Crystal & Symmetry & System & Functional & Remark & Result \\
\hline
diamond cubic elemental silicon & Fd-3m & C_Si-H_i associate, charge +1, C3v symmetry, local vibrational mode: the 2nd highest of 4, a bend or wag of H across its bond to C, 2-fold degenerate & r²SCAN & - & isotope shift of the harmonic wavenumber (¹³C in place of ¹²C at the defect's C) -4.0 cm-1 \\
monoclinic HfO2 & P21/c & Si on Hf's site next to Sn on Hf's site, charge 0, C1 symmetry, local vibrational mode: the highest of 3, mainly a stretch of O-Si & r²SCAN & its lab check passed, but had no case like this & isotope shift of the harmonic wavenumber (³⁰Si in place of ²⁸Si at the defect's Si) -8.2 cm-1 \\